[rev-vdW-DF2//r²SCAN+rVV10] HfO2 (amorphous, initially bare) after HBr adsorption to a surface coverage of 5.0 per square nanometer, 1.20 nm² cell (remark: a rebuilt layer, which a real surface needn't reach; one patch of a glass that a learned potential made): ΔV_vac relative to the unmodified surface, referenced to the bulk-like potential in the slab interior = 0.77 eV